Simulation summary

r2SCAN+rVV10 with HSE06 band edges run on bismuth indium telluride (BiIn₃Te₆) in P2₁/m, monoclinic, point defect F_Te, 2e site at (0.21, 0.25, 0.57), most favorable growth conditions for the defect (remark: further charges may be stable) finished: formation energy in the +1 charge state with the Fermi level at the valence band maximum = 0.76 eV, formation energy in the -1 charge state with the Fermi level at the valence band maximum = 1.21 eV
r2SCAN with HSE06 band edges run on copper magnesium vanadium oxide (CuMgVO₄) in Cmcm, orthorhombic, point defect Cu_Mg, defect formation energy minimized over growth conditions finished: formation energy in the +1 charge state with the Fermi level at the valence band maximum = 0.34 eV, formation energy in the 0 charge state with the Fermi level at the valence band maximum = 0.17 eV, formation energy in the -1 charge state with the Fermi level at the valence band maximum = 1.49 eV
r2SCAN+rVV10 with HSE06 band edges run on SnHgAg₂SeS₃ in Cm, monoclinic, point defect Va_S, Wyckoff site 4b, x = 0.36, y = 0.26, z = 0.24, growth conditions minimizing the defect formation energy (remark: further charges may be stable) finished: formation energy in the +2 charge state with the Fermi level at the valence band maximum = 0.79 eV, formation energy in the +1 charge state with the Fermi level at the valence band maximum = 1.46 eV, formation energy in the 0 charge state with the Fermi level at the valence band maximum = 1.25 eV
r2SCAN with HSE06 band edges run on silver indium sulfide (AgInS₂) in R-3m, rhombohedral, point defect Co_In, defect formation energy minimized over growth conditions finished: formation energy in the 0 charge state with the Fermi level at the valence band maximum = 0.97 eV